Simulation summary

We ran HSE06 (partly with r2SCAN force constants) + T-matrix and Boltzmann transport on Mo on Ga's site in wurtzite GaN (P63mc) (charge +3, no free-carrier scattering, averaged over directions) (remark: the same calculation in r2SCAN missed its lab check on dopants that give free carriers; the defect's scattering is probably a little low; from a small supercell, whose images affect the defect strongly) and found that its defect concentration for a 10% reduction in lattice thermal conductivity at 300 K is 5.7e+18 per cm³ and its defect concentration for a 50% reduction in lattice thermal conductivity at 300 K is 1.1e+20 per cm³. When Sn substituting for Al (Sn(Al)) in w-AlN (charge state +1, free-carrier scattering neglected, directionally averaged) is calculated with r2SCAN + T-matrix and Boltzmann transport (remark: this method missed its lab check on dopants that give free carriers; the defect's scattering is probably a little low), the defect concentration for a 10% reduction in lattice thermal conductivity at 300 K is 2.6e+18 per cm³ and the defect concentration for a 50% reduction in lattice thermal conductivity at 300 K is 5.5e+19 per cm³. When Mg substituting for Si (Mg(Si)) in 4H-SiC (P6_3mc, no. 186) (4H structure, k site of the Si sublattice, defect charge -2, phonon-carrier scattering excluded, isotropic average) is calculated with PBEsol (partly with r2SCAN force constants) + T-matrix and Boltzmann transport (remark: the same calculation in r2SCAN missed its lab check on dopants that give free carriers; the defect's scattering is probably a little low), the defect concentration for a 10% reduction in lattice thermal conductivity at 300 K is 1.6e+19 per cm³ and the defect concentration for a 50% reduction in lattice thermal conductivity at 300 K is 3.2e+20 per cm³. When Al substituting for In (Al(In)) in c-In2O3 (In site with S6 symmetry, neutral charge state) is calculated with PBEsol (partly with r2SCAN force constants) + T-matrix and Boltzmann transport (remark: the same calculation in r2SCAN missed its lab check), the defect concentration for a 10% reduction in lattice thermal conductivity at 300 K is 1.9e+20 per cm³. We ran HSE06 (partly with r2SCAN force constants) + T-matrix and Boltzmann transport on Al on In's site in ZnInGaO4 (R3m) (ordered model, neutral, averaged over directions) (remark: the same calculation in r2SCAN missed its lab check; the real, disordered material conducts heat much less well) and found that its defect concentration for a 10% reduction in lattice thermal conductivity at 300 K is 1.4e+20 per cm³. When a substitutional Ru dopant (Ru(Si)) in Si-I (charge state q = 0) is calculated with r2SCAN + T-matrix and Boltzmann transport (remark: this method missed its lab check), the defect concentration for a 10% reduction in lattice thermal conductivity at 300 K is 4.3e+18 per cm³ and the defect concentration for a 50% reduction in lattice thermal conductivity at 300 K is 9.2e+19 per cm³. When Fe on Ge's site in zinc-blende GeSi (F-43m) (ordered model, charge -1, 1 unpaired electron, no free-carrier scattering) is calculated with PBEsol (partly with r2SCAN force constants) + T-matrix and Boltzmann transport (remark: the same calculation in r2SCAN missed its lab check on dopants that give free carriers; leaves out scattering by the defect's spin or reorientation; rough, as its electronic state depends on the k-points; the real, disordered material conducts heat much less well), the defect concentration for a 10% reduction in lattice thermal conductivity at 300 K is 7.8e+17 per cm³ and the defect concentration for a 50% reduction in lattice thermal conductivity at 300 K is 2.3e+19 per cm³. When Sb on Ga's site in α-Ga2O3 (R-3c) (charge +2, no free-carrier scattering, averaged over directions) is calculated with r2SCAN + T-matrix and Boltzmann transport (remark: this method missed its lab check on dopants that give free carriers; the defect's scattering is probably a little low), the defect concentration for a 10% reduction in lattice thermal conductivity at 300 K is 1.6e+20 per cm³. We ran HSE06 (partly with r2SCAN force constants) + T-matrix and Boltzmann transport on vanadium substituting for Mg in rock-salt MgO (uncharged, 3 unpaired e⁻) (remark: the same calculation in r2SCAN missed its lab check; leaves out scattering by the defect's spin or reorientation) and found that its defect concentration for a 10% reduction in lattice thermal conductivity at 300 K is 1.1e+20 per cm³. When a substitutional Na dopant (Na(C)) in C (Fd-3m, no. 227) (+1 charge state with 2 unpaired e⁻, excluding scattering by free carriers) is calculated with HSE06 (partly with r2SCAN force constants) + T-matrix and Boltzmann transport (remark: the same calculation in r2SCAN missed its lab check on dopants that give free carriers; leaves out scattering by the defect's spin or reorientation; rough, as its spin state depends on the k-points), the defect concentration for a 10% reduction in lattice thermal conductivity at 300 K is 1.5e+18 per cm³ and the defect concentration for a 50% reduction in lattice thermal conductivity at 300 K is 2.1e+19 per cm³. When interstitial Si (Si(i)) in Ge-I (charge state q = 0) is calculated with PBEsol (partly with r2SCAN force constants) + T-matrix and Boltzmann transport (remark: the same calculation in r2SCAN missed its lab check; from a small supercell, whose images affect the defect strongly; the host's gap nearly or wholly closes in this functional), the defect concentration for a 10% reduction in lattice thermal conductivity at 300 K is 7.9e+18 per cm³ and the defect concentration for a 50% reduction in lattice thermal conductivity at 300 K is 1.4e+20 per cm³. We ran HSE06 (partly with r2SCAN force constants) + T-matrix and Boltzmann transport on Sb substituting for Be (Sb(Be)) in bromellite (BeO) (charge state +1, free-carrier scattering neglected, directionally averaged) (remark: the same calculation in r2SCAN missed its lab check on dopants that give free carriers; the defect's scattering is probably a little low) and found that its defect concentration for a 10% reduction in lattice thermal conductivity at 300 K is 3.5e+18 per cm³ and its defect concentration for a 50% reduction in lattice thermal conductivity at 300 K is 4e+19 per cm³.